First-principles data

1. rutile TiO2, H–Ga defect pair (H_i–Ga_Ti), charge -1, spin 1/2, about C1 symmetry, nucleus: Ti with 6 O at 1.86 to 2.05 Å, 2.88 Å from the atom with the most spin: HSE06 net spin within the atom's Voronoi cell 0.067 electrons, atomic s spin population ρs (PAW sphere) 0.001 electrons, d-orbital spin population in the atom's PAW sphere 0.067 electrons
2. 4H-SiC, C–C defect pair (C_i–C_Si), 4H polytype, charge +1, spin 1/2, on the quasi-cubic site of Si, about Cs symmetry, nucleus: Si with 4 C at 1.87 to 1.89 Å, 2.75 Å from the atom with the most spin, mean of 2 alike: DD-PBE0 on HSE06 geometries net spin within the atom's Voronoi cell 0.029 electrons
3. monoclinic HfO2 [P21/c], W–Ba defect pair (WHf–BaHf), charge +1, spin 1/2, about C1 symmetry, nucleus: Hf with 7 O at 2.00 to 2.79 Å, 2.79 Å from the atom with the most spin: DD-PBE0 on HSE06 geometries (remark: a lower, rearranged state exists) net spin within the atom's Voronoi cell -0.009 electrons
4. sinoite (Si2N2O), vanadium at the Si position, charge -2, spin 3/2, about C1 symmetry, nucleus: Si with 1 O at 1.64 Å and 3 N at 1.65 to 1.75 Å, 3.1 Å from the atom with the most spin: PBEsol on HSE06 geometries net spin within the atom's Voronoi cell 0.013 electrons
5. rutile SnO2 [P42/mnm], In–F defect pair (InSn–FO), charge +1, spin 1/2, about Cs symmetry, nucleus: Sn with 6 O at 2.01 to 2.18 Å, 2.18 Å from the atom with the most spin: PBEsol on HSE06 geometries net spin within the atom's Voronoi cell -0.005 electrons
6. wurtzite AlN, vacancy–Zr defect pair (VN–ZrAl), charge -1, spin 1/2, about Cs symmetry, nucleus: Al with 4 N at 1.87 to 1.90 Å, 5.3 Å from the atom with the most spin, mean of 2 alike: PBEsol on HSE06 geometries net spin within the atom's Voronoi cell 0.011 electrons
7. hexagonal La2O3 [P-3m1], Y–Y defect pair (YLa–YLa), charge -1, spin 1/2, about C1 symmetry, nucleus: La with 7 O at 2.31 to 2.74 Å, 3.97 Å from the atom with the most spin: DD-PBE0 on HSE06 geometries (remark: the defect's images may have set the spin's place) net spin within the atom's Voronoi cell 0.006 electrons
8. tetragonal HfSiO4 [I41/amd], Ti–P defect pair (TiHf–PSi), charge 0, spin 1/2, about C2v symmetry, nucleus: P with 4 O at 1.52 to 1.56 Å, part of the defect, 3.22 Å from the atom with the most spin: HSE06 net spin within the atom's Voronoi cell 0.001 electrons, p-projected spin magnetization within the atom's PAW sphere 0.001 electrons
9. cubic GaP, H–Cd defect pair (H_i–Cd_Ga), charge -1, spin 1/2, about C3v symmetry, nucleus: P with 3 Ga at 2.32 to 2.33 Å and 1 Cd at 2.50 Å, 5.6 Å from the atom with the most spin, mean of 3 alike: DD-PBE0 on HSE06 geometries (remark: this charge is never the stable one) net spin within the atom's Voronoi cell 0.021 electrons
10. bixbyite Y2O3, Zr–F defect pair (ZrY–FO), charge +1, spin 1/2, on the Y site with 6 O at a mean 2.28 Å, about C1 symmetry, nucleus: Zr with 5 O at 2.06 to 2.25 Å, part of the defect and with the most spin: DD-PBE0 on HSE06 geometries net spin within the atom's Voronoi cell 0.470 electrons
11. Ge-I, Mn on a lattice site (MnGe), at the measured lattice, charge -1, spin 2, about Cs symmetry, nucleus: Ge with 4 Ge at 2.42 to 2.46 Å, 4.06 Å from the atom with the most spin, mean of 2 alike: HSE06 net spin within the atom's Voronoi cell 0.012 electrons, atomic s spin population ρs (PAW sphere) 0.003 electrons, p-projected spin magnetization within the atom's PAW sphere 0.005 electrons
12. diamond cubic Si, S–Au defect pair (SSi–AuSi), charge +1, spin 1, about C3v symmetry, nucleus: Au with 3 Si at 2.40 Å and 1 S at 2.71 Å, part of the defect and with the most spin: DD-PBE0 on HSE06 geometries (remark: the ground state is unsure) net spin within the atom's Voronoi cell 0.359 electrons
13. ordered Hf0.5Zr0.5O2 [Pc], W–Al defect pair (WHf–AlHf), polar orthorhombic phase, Hf and Zr in alternate (001) planes, charge 0, spin 1/2, about C1 symmetry, nucleus: Al with 6 O at 1.89 to 2.13 Å, part of the defect, 3.76 Å from the atom with the most spin: HSE06 net spin within the atom's Voronoi cell 0.000 electrons
14. wurtzite GaN, Sc–Mn defect pair (ScGa–MnGa), charge +2, spin 1, about Cs symmetry, nucleus: Mn with 4 N at 1.78 to 1.81 Å, part of the defect and with the most spin: DD-PBE0 on HSE06 geometries net spin within the atom's Voronoi cell 2.050 electrons
15. cubic InP [F-43m], vacancy–Si defect pair (VIn–SiIn), charge -1, spin 1/2, about C1 symmetry, nucleus: In with 4 P at 2.55 to 2.57 Å, 2.56 Å from the atom with the most spin: PBEsol on HSE06 geometries net spin within the atom's Voronoi cell 0.006 electrons
16. cubic C [Fd-3m], Os on a lattice site (OsC), charge -1, spin 1/2, about C3v symmetry, nucleus: C with 4 C at 1.51 to 1.55 Å, 3.82 Å from the atom with the most spin, mean of 3 alike: r2SCAN on HSE06 geometries net spin within the atom's Voronoi cell 0.024 electrons
17. α-Al2O3, Ir at the Al position (IrAl), charge -2, spin 1, about C3 symmetry, nucleus: Ir with 6 O at 2.13 to 2.32 Å, part of the defect and with the most spin: DD-PBE0 on HSE06 geometries (remark: this charge is never the stable one) net spin within the atom's Voronoi cell 1.562 electrons
18. alpha-quartz SiO2, Na–Ga defect pair (Na_i–Ga_Si), charge +1, spin 1/2, about C1 symmetry, nucleus: Si with 4 O at 1.60 to 1.62 Å, 3.68 Å from the atom with the most spin: HSE06 (remark: HSE06, which gave the structure, may spread the hole too far) net spin within the atom's Voronoi cell 0.000 electrons, p-projected spin magnetization within the atom's PAW sphere -0.001 electrons, d-orbital spin population in the atom's PAW sphere 0.001 electrons
19. zinc blende GaAs, Cr at the Ga position (CrGa), charge -1, spin 2, about Cs symmetry, nucleus: Cr with 4 As at 2.48 to 2.51 Å, part of the defect and with the most spin: HSE06 net spin within the atom's Voronoi cell 3.912 electrons, atomic s spin population ρs (PAW sphere) 0.047 electrons, p-projected spin magnetization within the atom's PAW sphere 0.048 electrons, d-orbital spin population in the atom's PAW sphere 3.521 electrons
20. β-Si3N4 [P63/m], C on N's site next to Mg on Si's site, charge 0, spin 1/2, on the N site with 3 Si at a mean 1.73 Å, about C1 symmetry, nucleus: Si with 4 N at 1.63 to 1.99 Å, 2.9 Å from the atom with the most spin: PBEsol on HSE06 geometries net spin within the atom's Voronoi cell 0.022 electrons
21. zinc blende Si0.5Ge0.5, Se at the Si position (SeSi), an ordered alloy, charge +1, spin 1/2, about Td symmetry, nucleus: Si with 4 Ge at 2.38 to 2.40 Å, 2.38 Å from the atom with the most spin, mean of 12 alike: DD-PBE0 on HSE06 geometries net spin within the atom's Voronoi cell 0.009 electrons